Computed values

According to r2SCAN meta-GGA, monoclinic NiAlCu3 (Cm) has a lattice constant a of 4.513 angstrom, a lattice constant b of 2.606 angstrom, a c-axis lattice parameter of 10.19 angstrom, a density of 7.745 g/cc, a mean nearest-neighbor separation of 2.484 angstrom and an average distance from Al to its 12 nearest neighbors of 2.555 angstrom.